{"formula": "AgLaSeS", "sg": "R-3m, #166", "xc": "r2SCAN+rVV10", "gap slope with pressure [meV/GPa]": 31.8, "theoretical gap slope with log volume [eV]": -1.99, "theoretical least direct gap slope with log volume [eV]": -2.15, "hydrostatic bulk modulus [GPa]": 62.7}
{"formula": "C16H16Cl2O2Sn", "sg": "Cc, #9", "xc": "r2SCAN+rVV10", "gap slope with pressure [meV/GPa]": -93.5, "theoretical gap slope with log volume [eV]": 1.09, "theoretical least direct gap slope with log volume [eV]": 1.05, "hydrostatic bulk modulus [GPa]": 11.7}
{"formula": "C15H23NO5", "sg": "P1, #1", "xc": "r2SCAN+rVV10", "gap slope with pressure [meV/GPa]": -77.9, "theoretical gap slope with log volume [eV]": 0.98, "theoretical least direct gap slope with log volume [eV]": 0.94, "hydrostatic bulk modulus [GPa]": 12.6}
{"formula": "thallous dichromate", "sg": "P-1, #2", "xc": "DFT (r2SCAN)", "gap slope with pressure [meV/GPa]": -169, "theoretical gap slope with log volume [eV]": 3.33, "theoretical least direct gap slope with log volume [eV]": 3.30, "hydrostatic bulk modulus [GPa]": 19.7}
{"formula": "TaTiCrO6", "sg": "P42nm, #102", "xc": "r2SCAN+U", "gap slope with pressure [meV/GPa]": -6.8, "theoretical gap slope with log volume [eV]": 1.60, "theoretical least direct gap slope with log volume [eV]": 1.45, "log moment slope with log volume": 0.22, "hydrostatic bulk modulus [GPa]": 234}
{"formula": "TiMg3BaN4", "sg": "Cm, #8", "xc": "DFT (r2SCAN)", "gap slope with pressure [meV/GPa]": 8.5, "theoretical gap slope with log volume [eV]": -0.96, "theoretical least direct gap slope with log volume [eV]": -0.81, "hydrostatic bulk modulus [GPa]": 112}
{"formula": "Rb2GeB4O9", "sg": "P21, #4", "xc": "DFT (r2SCAN)", "gap slope with pressure [meV/GPa]": 76.4, "theoretical gap slope with log volume [eV]": -2.99, "theoretical least direct gap slope with log volume [eV]": -3.26, "hydrostatic bulk modulus [GPa]": 39.1}
{"formula": "C3H5CuN4S", "sg": "P21/c, #14", "xc": "r2SCAN+rVV10", "gap slope with pressure [meV/GPa]": -2.0, "theoretical gap slope with log volume [eV]": 0.04, "theoretical least direct gap slope with log volume [eV]": 0.26, "hydrostatic bulk modulus [GPa]": 18.9}